Q: What does r²SCAN give for an O atom (bonded to 3 In and 1 Ga; 3.56 Å from the defect) at an O vacancy (charge 0; the missing O was bonded to 1 In, 1 Ga and 1 Zn; nearest metals Zn at 2.1 Å, In at 2.3 Å, Ga at 2.5 Å, Ga at 2.6 Å and Zn at 3.2 Å) in amorphous mixed oxide of indium, gallium and zinc in the atomic proportions 3:2:1 (remark: such values missed their lab check; a learned potential made the glass)?
A: The quadrupole coupling C_Q of ¹⁷O is -2.70 MHz and the field-gradient asymmetry η is 0.46.

Q: What does r²SCAN give for an O atom (bonded to 2 In and 2 Ga; 3.61 Å from the defect) at interstitial H (charge +1; as a hydroxyl; nearest metals Ga at 2.5 Å, In at 2.6 Å, Ga at 2.6 Å, In at 2.7 Å and In at 2.9 Å) in amorphous ternary oxide containing indium and gallium in a mole ratio of 1 to 2 (remark: such values missed their lab check; a learned potential made the glass)?
A: The quadrupole coupling C_Q of ¹⁷O is 3.72 MHz and the field-gradient asymmetry η is 0.42.